Within r2SCAN+rVV10, Au2PdCl4 (I4/m, no. 87) is found to have a magnetic moment per atom of 0.00 μB per atom.